Simulation summary

PBEsol+SOC + Landauer transport run on Ti-decorated Σ7(321)/[-111] STGB in fcc-Ir, substituted for Ir, areal solute concentration 1.21 atoms/nm² (remark: the same calculation in r2SCAN missed its lab check on pure metals' clean boundaries; the solute hardly binds there; the solute's site lies off the boundary plane; may not be converged) finished: additional specific resistance due to the solute = 0.043 fΩ m², AR = 0.786 fΩ m², average electron reflection coefficient = 60.1 %, ballistic Landauer conductance per unit area = 0.7641 ×10¹⁵ S/m²
PBEsol + Landauer transport run on Cu at the Σ3 (111)[1-10] STGB of W (bcc), at interstitial sites, 1.44 atoms nm⁻² of solute (remark: the same calculation in r2SCAN missed its lab check on pure metals' clean boundaries; may not be converged) finished: additional specific resistance due to the solute = -0.21 fΩ m², AR = 1.21 fΩ m², average electron reflection coefficient = 52.8 %, ballistic Landauer conductance per unit area = 0.4380 ×10¹⁵ S/m²
PBEsol + Landauer transport run on Ta at the Σ19 (331)[1-10] symmetric-tilt GB of fcc Cu, substituted for Cu, areal solute concentration 0.9 atoms/nm² (remark: the same calculation in r2SCAN missed its lab check on pure metals' clean boundaries; may not be converged) finished: additional specific resistance due to the solute = 0.192 fΩ m², AR = 0.444 fΩ m², average electron reflection coefficient = 33.9 %, ballistic Landauer conductance per unit area = 0.7639 ×10¹⁵ S/m²
r²SCAN + Landauer transport run on W substituted for Al at the (211) twin boundary of the θ phase CuAl2, 2.71 solute atoms/nm² (remark: this method missed its lab check on pure metals' clean boundaries; may include another fault beside the boundary; may not be converged) finished: additional specific resistance due to the solute = 0.347 fΩ m², AR = 1.26 fΩ m², average electron reflection coefficient = 54.5 %, ballistic Landauer conductance per unit area = 0.4326 ×10¹⁵ S/m²